Computed values

r2SCAN+rVV10//rev-vdW-DF2 run on elementary step CH3OH* ⟶ CH2OH* + H* on a Ru(0001) surface precovered with 4-isopropyltoluene at 0.6 nm⁻², 1.59 nm² cell, cymene: p-cymene (remark: the same calculation in rev-vdW-DF2 missed its lab check on clean surfaces' barriers; the clean surface's cell may differ in width) finished: change in transition-state energy from the clean surface, with both energies relative to the gas = 0.11 eV
rev-vdW-DF2 run on the reaction Ir(EtCp)(cod)* → Ir(cyclo[CCH2CH2CHCHCH2CH2CH])(EtCp)* + H* on Ir(211) precovered with 1.1 (EtCp) per nm², 1.82 nm² cell, cod: 1,5-cyclooctadiene (remark: this method missed its lab check on clean surfaces' barriers; the barrier may be far too high, as the path may not begin at the reactant's lowest pose; the layer rearranges into a higher form than its reference, and a lower one may exist; the search may have missed a lower arrangement of the layer; the clean surface was searched harder than the layer) finished: change in transition-state energy from the clean surface, with both energies relative to the gas = 1.22 eV
RPBE//rev-vdW-DF2 run on reaction Mo(PhEt)2* → Mo(PhEt)* + PhEt* on Mo(321) precovered with 0.6 PhEt per nm², 1.67 nm² cell, PhEt: ethylbenzene finished: change in transition-state energy from the clean surface, with both energies relative to the gas = 0.73 eV
r2SCAN+rVV10//rev-vdW-DF2 run on reaction Rh(acac)(cod)* → Rh(cyclo[CCH2CH2CHCHCH2CH2CH])(acac)* + H* on Rh(211) precovered with 11.2 H per nm², 1.78 nm² cell, acac: acetylacetonate, cod: 1,5-cyclooctadiene (remark: the same calculation in rev-vdW-DF2 missed its lab check on clean surfaces' barriers; the clean surface was searched harder than the layer; the slab's lower magnetic state isn't used; it binds differently on the clean surface) finished: change in transition-state energy from the clean surface, with both energies relative to the gas = 1.18 eV
r2SCAN+rVV10//rev-vdW-DF2 run on reaction Ni(CH2CHCH2)(Cp)* → Ni(Cp)* + CH2CHCH2* on Ni/Si-terminated NiSi(111) precovered with 5.2 Cl per nm², 1.16 nm² cell (remark: the same calculation in rev-vdW-DF2 missed its lab check on clean surfaces' barriers; the layer rearranges into a higher form than its reference, and a lower one may exist; the search may have missed a lower arrangement of the layer; it binds differently on the clean surface) finished: change in transition-state energy from the clean surface, with both energies relative to the gas = 1.91 eV
optB88-vdW//rev-vdW-DF2 run on the reaction Si2H6* → 2 SiH3* on Si-terminated tetragonal MoSi2(112) precovered with 16.9 F per nm², 1.24 nm² cell (remark: the same calculation in rev-vdW-DF2 missed its lab check on clean surfaces' barriers; the layer has a lower arrangement that the search missed; the surface itself rearranges; the layer rearranges into a higher form than its reference, and a lower one may exist; may include a further rebuilding of the surface; only an estimate, as no saddle converged; it binds differently on the clean surface) finished: change in transition-state energy from the clean surface, with both energies relative to the gas = 3.14 eV
optB88-vdW//rev-vdW-DF2 run on SiH3Cl* → SiH3* + Cl* on CoSi(100) (Co/Si-terminated) with 0.6 nm⁻² of preadsorbed 1,4-diisopropyl-1,4-diazabutadiene, 1.56 nm² cell, iPr-dad: 1,4-diisopropyl-1,4-diazabutadiene (remark: the same calculation in rev-vdW-DF2 missed its lab check on clean surfaces' barriers; the clean surface's value is doubtful; the clean surface's cell may differ in width) finished: change in transition-state energy from the clean surface, with both energies relative to the gas = -0.14 eV